1. NaHg2GaTe4 (I-42m): r²SCAN+rVV10 theoretical band gap 0.46 eV
2. BaAgCuTe2 (P4/nmm): HSE06+D3 theoretical band gap 0.93 eV
3. Rh2SnTe (P21): hybrid DFT (HSE06) theoretical band gap 0.00 eV
4. (NH4)4KMgZn6In2F21 (C2): DD-r²SCANH with spin-orbit coupling theoretical band gap 6.60 eV
5. Cs4Nb4Mo3O14 (P-6): G0W0 with spin-orbit coupling theoretical band gap 1.86 eV
6. SnGeO2F4 (P21/c): hybrid DFT (HSE06) theoretical band gap 4.03 eV
7. Cd4Te2SeS (R3m): hybrid DFT (HSE06) theoretical band gap 0.90 eV
8. InGa5S6 (Cm): hybrid DFT (HSE06) theoretical band gap 2.58 eV
9. Y3Pd5 (Cmcm): DFT (r2SCAN) theoretical band gap 0.00 eV
10. SrSc4Ru4 (P4/nmm): DFT (r2SCAN) theoretical band gap 0.00 eV
11. CuAl3PN5 (P21): DD-r²SCANH with spin-orbit coupling theoretical band gap 3.92 eV
12. CdZn3Ga4Sb4Te4 (Pm): DD-r²SCANH with spin-orbit coupling theoretical band gap 1.07 eV